With r²SCAN, we obtain for Rb4Sr4BiV3O16 [P-1] (element: O) an energy of a vacancy of O in a face of 0.24 eV.
Calculations on RbHfAsS [Pmmn] with r²SCAN yield a density of 5.03 g/cm³, a cohesive energy of 4.56 eV/atom and a states at Fermi level of 0.005 per eV per atom.
With r²SCAN, we obtain for In3Ga5O12 [Ia-3d] an energy of formation of -2.0 eV per atom.
With r²SCAN+rVV10, we obtain for Ta3Ir4Al2Sb3 [P-43m] a shear modulus of 76 GPa and a Young's modulus of 202 GPa.
Calculations on WSiP3 [P-3m1] with r²SCAN yield a volume of 18 Å³ per atom.
With HSE06, we obtain for LiAlSi2N4 [Pmn2_1] a computed band gap of 5.7 eV.
Calculations on KCuU2V2O12 [P2_1/c] with r²SCAN yield an electronic permittivity by r2SCAN of 3.88.
With r²SCAN, we obtain for LaSn2Se2I3 [Cmcm] a density of 5.40 g/cm³, an energy above competing phases of 14 meV/atom and a cohesive energy of 3.51 eV/atom.
Calculations on the (111) Ga4GeAs3 surface [P-43m] with r²SCAN yield an adsorption energy of whole H2O in r2SCAN of -0.56 eV.
Experiment gives TiO2 (phase not stated) a shear modulus of 112 GPa (298 K, isotropic average from single-crystal elastic constants) and a Young's modulus of 283 GPa (298 K, isotropic average from single-crystal elastic constants). Calculations on TiO2 [I4/mmm] with r²SCAN+U yield a shear modulus of 62 GPa and a Young's modulus of 168 GPa.
Calculations on Co2IrPd6Pt [P4/mmm] with r²SCAN yield a density of 13.35 g/cm³, an energy above competing phases of 50 meV/atom, a cohesive energy of 4.68 eV/atom and a states at Fermi level of 1.08 per eV per atom.
With r²SCAN+rVV10, we obtain for LiMgRhSn [F-43m] a bulk modulus of 101 GPa.
Calculations on the (010) Y8RhSe7 surface [Cmmm] with r²SCAN yield a surface energy of 0.7 J/m².
With r²SCAN, we obtain for Sc2Ti4N5 [C2/m] a net moment of 0.0 μB per atom.
With r²SCAN, we obtain for interstitial He in AcW4Mo2N9 [Amm2] a binding energy of one added He atom of -0.32 eV, a volume that one added He atom takes up of 1.1 Å³ and a change of the cell's net moment with one He atom added of 0.00 μB.
With r²SCAN+rVV10, we obtain for Be(HCO3)2 [C2/c] an energy of formation of -1.6 eV per atom.
With optB86b-vdW, we obtain for BiSn5Se6 [P2_1/m] a density of 6.55 g/cm³, an energy above competing phases of 34 meV/atom and a states at Fermi level of 0.25 per eV per atom.
Calculations on the (011) surface of ZnSn3O7 [P-1] with r²SCAN yield an ionization potential of 7.1 eV.
With HSE06, we obtain for bixbyite-type Zr2ON2 [Ibca] a computed least direct gap of 2.88 eV and a computed band gap with spin-orbit coupling of 2.73 eV.
Calculations on ThMnSi [Pnma] with SCAN yield a density of 8.65 g/cm³ and a states at Fermi level of 0.48 per eV per atom.
Calculations on KNaSbOF5 [P4212] with r²SCAN yield a computed least direct gap of 3.96 eV and a computed band gap with spin-orbit coupling of 3.95 eV.
Calculations on schuetteite (Hg3O2(SO4)) [P3_1] with r²SCAN+rVV10 yield a shear modulus of 16 GPa and a Young's modulus of 44 GPa.
With RPBE, we obtain for the (10-11) LiIrPd3Zn3 surface [R-3m] an adsorption energy of C by RPBE of 2.38 eV.
With r²SCAN, we obtain for CaGe [Cmcm] an energy of formation of -0.7 eV per atom.
Calculations on HgVO3 [P-1] with r²SCAN+rVV10 yield a shear modulus of 22 GPa and a Young's modulus of 59 GPa.
With r²SCAN, we obtain for Mn4Ni9Hg6 [P4/m] a net moment of 1.1 μB per atom.
Calculations on the (110) BaAuSi surface [P2_13] with r²SCAN yield a surface energy of 0.7 J/m².
With r²SCAN, we obtain for Rb7LiSi8 [Pa-3] a net moment of 0.0 μB per atom.
Calculations on Ga11AlO18 [Cm] with r²SCAN+rVV10 yield a shear modulus of 82 GPa and a Young's modulus of 215 GPa.
With r²SCAN, we obtain for NaMo2O5 [P-1] a shear modulus of 64 GPa and a Young's modulus of 163 GPa.
With r²SCAN, we obtain for TiRh6Be5 [Cmmm] an energy of formation of -0.7 eV per atom.
With r²SCAN, we obtain for SrIrO4 [Pnma] a density of 6.14 g/cm³, an energy above competing phases of 65 meV/atom and a cohesive energy of 4.96 eV/atom.